{"formula": "CuY2Mg3", "sg": "P63/mmc", "case": "manganese at the magnesium position, 16.7% Mn doping", "xc": "PBEsol", "density of states within about 0.4 eV of the Fermi level [states/eV per atom]": 1.038, "spin polarisation near the Fermi level [%]": -17.73, "net spin moment of the cell [μB]": 2.67, "largest spin moment on one atom [μB]": 3.455}
{"formula": "Ni4PtHf", "sg": "F-43m", "case": "palladium at the nickel position, 1 out of 16", "xc": "HSE06", "density of states within about 0.4 eV of the Fermi level [states/eV per atom]": 0.557}
{"formula": "Zn4Ag3Rh", "sg": "P4/mmm", "xc": "mBEEF", "density of states within about 0.4 eV of the Fermi level [states/eV per atom]": 0.242}
{"formula": "Ir4MnCa2P3", "sg": "P-4m2", "xc": "PBEsol", "remark": "not the ground state", "density of states within about 0.4 eV of the Fermi level [states/eV per atom]": 0.534, "spin polarisation near the Fermi level [%]": -6.59, "shear modulus (Hill average) [GPa]": 71.96, "Young's modulus (Hill average) [GPa]": 190.7, "elastic constant C11 [GPa]": 255.8, "elastic constant C12 [GPa]": 149.6}
{"formula": "VB3", "sg": "R-3m", "case": "neutral vanadium monovacancy, supercell size: 32 atoms", "xc": "mBEEF", "density of states within about 0.4 eV of the Fermi level [states/eV per atom]": 0.273}
{"formula": "MgRh2PdB", "sg": "P4/mmm", "case": "neutral B-on-Pd antisite, 30-atom cell", "xc": "vdW-DF-cx", "density of states within about 0.4 eV of the Fermi level [states/eV per atom]": 0.644}
{"formula": "CoTi2", "sg": "I4/mcm", "case": "neutral cobalt monovacancy, supercell size: 24 atoms", "xc": "HSE06", "density of states within about 0.4 eV of the Fermi level [states/eV per atom]": 0.838}
{"formula": "NiRuHfSi2", "sg": "I-4m2", "xc": "PBEsol", "density of states within about 0.4 eV of the Fermi level [states/eV per atom]": 0.463}
{"formula": "Ag5MgCa4", "sg": "P4/mmm", "case": "scandium at the calcium position (8-fold site), 1 out of 16", "xc": "r2SCAN", "density of states within about 0.4 eV of the Fermi level [states/eV per atom]": 0.561}
{"formula": "Ga2Fe3Nb", "sg": "P-3m1", "xc": "PBEsol", "density of states within about 0.4 eV of the Fermi level [states/eV per atom]": 0.730, "spin polarisation near the Fermi level [%]": -32.21, "shear modulus (Hill average) [GPa]": 106.2, "Young's modulus (Hill average) [GPa]": 274.3, "elastic constant C11 [GPa]": 373.0, "elastic constant C12 [GPa]": 152.5}
{"formula": "Al3MoTi4", "sg": "Cm", "xc": "vdW-DF2", "density of states within about 0.4 eV of the Fermi level [states/eV per atom]": 0.884}
{"formula": "InAl3Au4Ti4", "sg": "Imm2", "xc": "PBEsol", "remark": "doubtful: the average over energy may be far from the value at the Fermi level itself, and can even change the other way", "density of states within about 0.4 eV of the Fermi level [states/eV per atom]": 0.855}